| Formula | Case | Method | Remark | Result |
|---|---|---|---|---|
| 4H-SiC (P63mc) doped with beryllium to 1.3×10²¹ cm⁻³ (2.78% of the carbon sites) | neutral dopant in a periodic supercell, quasi-cubic site with 4 Si neighbors, undoped r2SCAN lattice parameters, 3m site symmetry, without SOC | r2SCAN meta-GGA | not checked against measurements; another form is close in energy, and other methods may prefer it | energy shift of the bottom of the conduction band on doping, with the cores of the host atoms lined up 0.133 eV; retained spectral weight at the conduction band minimum (CBM) 94 %; Be character of the CBM 0.9 %; CBM spin splitting (minority − majority) 0.051 eV |
| Er in place of Al at the 180° domain wall on (11-20) in wurtzite AlN | the armchair inversion boundary, charge 0, one defect per 107 Å² of wall | PBEsol on r²SCAN+rVV10 geometries | not checked against measurements | binding energy of the defect to the domain wall, positive for attraction 0.024 eV; energy difference between the two domains (absolute value) 0.000 eV |